First-principles data

* Zn$_{6}$Ga$_{5}$Al (C2/m, no. 12): r2SCAN elastic modulus c$_{44}$ 47.2 GPa, elastic modulus c$_{55}$ 46.1 GPa, elastic modulus c$_{66}$ 11.9 GPa, elastic modulus c$_{15}$ 11.6 GPa, elastic modulus c$_{25}$ -10.7 GPa, elastic modulus c$_{35}$ 2.1 GPa
* CrSn$_{3}$(PO$_{4}$)$_{6}$ (R3, no. 146): r2SCAN elastic modulus c$_{11}$ 125 GPa, elastic modulus c$_{12}$ 22.0 GPa, elastic modulus c$_{13}$ 42.9 GPa, elastic modulus c$_{33}$ 84.4 GPa, elastic modulus c$_{44}$ 34.8 GPa, elastic modulus c$_{14}$ -4.6 GPa
* AgZn7Ga4 (P-3m1): r2SCAN elastic modulus c$_{11}$ 89.2 GPa, elastic modulus c$_{12}$ 68.2 GPa, elastic modulus c$_{13}$ 66.0 GPa, elastic modulus c$_{33}$ 154 GPa, elastic modulus c$_{44}$ 37.5 GPa, elastic modulus c$_{14}$ 9.2 GPa
* Ti$_{4}$MoMn$_{5}$ (P4/mmm, no. 123): r2SCAN elastic modulus c$_{11}$ 320 GPa, elastic modulus c$_{12}$ 80.1 GPa, elastic modulus c$_{13}$ 71.5 GPa, elastic modulus c$_{33}$ 279 GPa, elastic modulus c$_{44}$ 65.9 GPa, elastic modulus c$_{66}$ 69.7 GPa